Simulation summary

compound; case; functional; remark; result
zincblende GaP; Ga-on-P antisite defect, charge 0, spin 1, about C3v symmetry, nucleus: Ga with 1 Ga at 2.35 Å and 3 P at 2.36 to 2.37 Å, 2.35 Å from the atom with the most spin; r2SCAN on HSE06 geometries; "the ground state is unsure; the isotropic part lacks core polarization; in a test radical the isotropic part was over 25% off the all-electron value"; "isotropic ⁶⁹Ga hyperfine coupling a -49.1 MHz; axial ⁶⁹Ga hyperfine coupling b (A∥ = a + 2b) -0.98 MHz"
the reaction PtO(Cp)* → Pt(Cp)* + O* on Pt(111); -; r2SCAN+rVV10//rev-vdW-DF2; "the same calculation in rev-vdW-DF2 missed its lab check; an adsorbate's ring lies on the surface, and has nearly left its metal"; activation barrier from the adsorbed reactant 0.42 eV